First-principles data

[DD-RSH-CAM] h-BN [P63/mmc], Si interstitial: nearest-neighbour Si–B distance, charge state -3 = 1.98 Å